First-principles data

With DFT-PBE, we obtain for ScBiAl2O6 in R3, No. 146 (under uniaxial strain of -1.6% in the [0001] direction) an electron effective mass m* of 0.60 m0.
With DFT-PBEsol, we obtain for YSc3In3N7 in R3m, No. 160 an electron effective mass m* of 0.44 m0.